Simulation summary

We ran r2SCAN on monoclinic RuBaKO4 (space group C2/m) and found that its density is 5.48 g/cm³ and its cohesive energy is 4.84 eV/atom.
Experiment gives RbReO4 (I41/a) a density of 4.99 g/cm³ (H0_4). When tetragonal rubidium perrhenate (space group I41/a) is calculated with r2SCAN+rVV10, the density is 5.15 g/cm³, the energy above competing phases is -171 meV/atom and the cohesive energy is 5.43 eV/atom.
We ran r2SCAN+rVV10 on monoclinic NaF2 (space group P21/m) and found that its bulk modulus is 28 GPa.
When SrLaFeTcO6 (space group P21) is calculated with r2SCAN, the largest atomic moment is 3.77 μB, the magnetisation is 0.00 T and the lead of parallel spins over the best other order is -166.5 meV per magnetic atom.